DFT results

RPBE predicts that interstitial C at the Σ5 (210)[001] symmetric tilt grain boundary in fluorite NiSi2 (one solute atom per 1.30 nm²) (remark: not checked against measurements) has a segregation energy for the energetically preferred site, interstitial solute in bulk NiSi2 as reference (negative = stable segregation) of -2.45 eV.
HSE06 on r²SCAN geometries predicts that an extra Bi atom in organosilicate glass (SiCOH) with two methyl groups to three Si (charge 0, mean over cells) (remark: not checked against measurements; the glass is a bond-switching model) has a diffusion barrier for 10 Å of travel starting at the global-minimum site of 1.29 eV.
r2SCAN meta-GGA gives Ge_Mg in magnesium oxide (MgO) (neutral) a d_Ge–O (6 nearest O) of 2.23 Å and a Ge–O bond-stretching force constant (6 nearest O neighbours) of 1.1 eV/Å².
r²SCAN molecular dynamics gives one impact of a neutral 25 eV Ar atom on rearranged form of amorphous SiO2 with F (incident along the normal, on a line that passes 0.56 Å from F 1.4 Å below the top and 0.92 Å from Si 2.3 Å below the top, slab at 0 K) (remark: not checked against measurements; one trajectory, not a mean; a learned potential made the glass) an Ar reflection angle (from the surface normal) of 52 degrees and a scattering angle of reflected Ar relative to the incident direction of 128 degrees.
r²SCAN-D4/SMD//B3LYP-D4 gives the aqueous cleavage of the Si-H bond of SiH2(GeH3)-H (a cluster model of SiGe) by HF2⁻ (3 further explicit waters, etchant at 1 mol/L, associative path) (remark: this method missed its lab check) a free energy of the pre-reaction complex with respect to the isolated reactants at 25 °C of 29.5 kJ/mol, a G_rel of the 1st TS (forming Si–F bond, 25 °C, zero at separated reactants) of 59.3 kJ/mol, a free energy of the adduct intermediate relative to the isolated reactants at 25 °C of 52.7 kJ/mol, a Gibbs free energy of TS2 (Si–H bond cleavage with H transfer) relative to the separated reactants at 25 °C of 62.5 kJ/mol and a relative Gibbs energy of the post-reaction complex (25 °C, separated reactants as zero) of -47.6 kJ/mol.
r²SCAN-D4/SMD//B3LYP-D4 predicts that HF2⁻ attack on a Ge(OH)3-OGe(OH)3 cluster representing GeO2 with Ge–O bond rupture in aqueous medium (3 further explicit waters, etchant at 1 mol/L, associative path) (remark: this method missed its lab check) has a free energy of the pre-reaction complex with respect to the isolated reactants at 25 °C of -13.9 kJ/mol, a G_rel of the 1st TS (forming Ge–F bond, 25 °C, zero at separated reactants) of 3.6 kJ/mol, a Gibbs free energy at 25 °C of adduct intermediate Int1 referenced to the infinitely separated reactants of -10.5 kJ/mol, a Gibbs energy ΔG of transition state 2 (transfer of hydrogen) relative to the infinitely separated reactants at 25 °C of -7.8 kJ/mol, a ΔG(separated reactants → adduct Int2) at 25 °C of -4.5 kJ/mol and a G_rel of the 3rd TS (Ge-O bond-breaking step, T = 25 °C, zero at isolated reactants) of 4.4 kJ/mol.
binary-encounter-Bethe (BEB) theory on Hartree-Fock orbitals with an ωB97M-V threshold predicts that gaseous TaCl3(OiPr) (name: trichloro(isopropoxo)tantalum) (remark: not checked against measurements; Hartree-Fock's electronic state may differ from DFT's) has a total ionisation cross section σ_ion for 8 eV electrons of 0.0945 Å², a total ionisation cross section σ_ion for 10 eV electrons of 0.337 Å², a total ionisation cross section σ_ion for 12 eV electrons of 0.547 Å², a total ionisation cross section σ_ion for 15 eV electrons of 2.12 Å², a total ionisation cross section σ_ion for 20 eV electrons of 7.08 Å² and a total ionisation cross section σ_ion for 30 eV electrons of 14.2 Å².
ωB97M-V//PBE0-D3(BJ) gives the gas-phase reaction [SnMe2]2 → 2 SnMe2 a dissociation enthalpy ΔH at 298 K of 116.8 kJ/mol, a free energy change ΔG for the reaction at 298 K, 1 bar of 70 kJ/mol, a free energy change ΔG for the reaction at 500 K, 1 bar of 36 kJ/mol and a free energy change ΔG for the reaction at 700 K, 1 bar of 2 kJ/mol.
rev-vdW-DF2 predicts that the elementary step SiH(CH3)3* + * → SiH(CH3)2* + CH3* on Ni(111) (remark: it probably has a faster way to split) has a breaking Si-C bond distance at the TS of 2.14 Å, a ν_imag of the transition state (magnitude, slab frozen) of 248 1/cm, a net Bader charge of the adsorbate at the transition state of -0.03 e and a ZPE difference between transition state and initial state of -0.08 eV.
ωB97M-V//ωB97X-D3(BJ) predicts that the gas-phase reaction RuO4 + SiH(OSiH3)3 → RuH(O)3(OSi(OSiH3)3) (second reactant: a molecular model of a hydride; surface modeled: silica) (remark: not checked against measurements) has a ΔH‡(298 K) relative to separated reactants on the singlet surface of 129.3 kJ/mol.
ωB97X-D3(BJ) gives the transition state (TS) of HCl(g) + Si(OCH3)(OSiH3)3(g) → Si(OH)(OSiH3)3(g) + CH3Cl(g) (singlet path; second reactant: a molecular model of a methoxy group; surface modeled: silica) an incipient C–Cl bond distance of 2.55 Å and a Mayer's bond order for the nascent carbon-chlorine bond of 0.46.
harmonic transition-state theory on optB88-vdW//rev-vdW-DF2 predicts that the reaction AlFI3* → AlI3* + F* on Al/Rh-terminated RhAl(110) (remark: the same calculation in rev-vdW-DF2 missed its lab check on barriers; an adsorbate has partly split; only an estimate, as no saddle converged; further bonds break past the saddle) has a log10 of the forward rate constant in s⁻¹ at 200 °C of -1.0, a log10 of the forward rate constant in s⁻¹ at 300 °C of 1.4 and a log10 of the forward rate constant in s⁻¹ at 400 °C of 3.1.
r²SCAN molecular dynamics gives the recoil ejection of Al from the surface of clean Al(100) surface (kick 25° from the outward normal at a random open azimuth to the Al atom, which has 8 Al-Al bonds to the surface and is outermost, 1.27 nm² cell at 0 K, one trajectory after a recoil of 5.666 eV) a potential energy gain after 9.88 fs of 0.36 eV, a potential energy gain after 18.82 fs of 0.82 eV, a potential energy gain after 28.19 fs of 1.24 eV, a potential energy gain after 38.02 fs of 1.66 eV, a potential energy gain after 50.18 fs of 2.16 eV and a potential energy gain after 61.33 fs of 2.59 eV.
LAK on r²SCAN geometries gives an O atom (bonded to 2 In and 1 Zn; 2.88 Å from the defect) at an O vacancy (charge +2; the missing O was bonded to 2 In and 1 Zn; nearest metals In at 2.2 Å, In at 2.4 Å, Zn at 2.6 Å, Zn at 3.7 Å and Zn at 3.7 Å) in low-density amorphous InGaZnO4 (5.53 g/cm³) (remark: such values missed their lab check; a learned potential made the glass) a ¹⁷O QCC (C_Q) of 4.17 MHz.
r²SCAN+rVV10 gives wurtzite GaN alloyed with Sr and Hf at 4.17% and 4.17% of the cation sites, respectively (stress-free, one quasi-random Ga44Sr2Hf2N48 cell, single domain) (remark: not checked against measurements) a stiffness tensor element c11 of 322 GPa, a stiffness tensor element c12 of 135 GPa, a stiffness tensor element c13 of 106 GPa, a stiffness tensor element c33 of 339 GPa and a stiffness tensor element c44 of 85 GPa.
optB88-vdW//r²SCAN+rVV10 gives the reaction Ru(tmm)(CO)3 → Ru(tmm)(CO)2* + CO* (Ru(tmm)(CO)3 = tricarbonyl(trimethylenemethane)ruthenium) at a full inhibitor layer of ethanethiol (bound by EtSH → C2H5S* + ½ H2; 6.3 per nm²) on bare Ru(0001) (1.57 nm² cell) (remark: not checked against measurements; a higher saddle may lie on the way; a spectator ligand has slipped on or left its metal; an unconfirmed saddle; the inhibitors move aside, over an unknown barrier) a transition-state energy referenced to the reactants at infinite separation of 2.37 eV, an activation energy Ea referenced to the adsorbed state of 2.82 eV and a change in transition-state energy due to the inhibitor (inhibited − uninhibited, most favorable site on each) of 5.51 eV.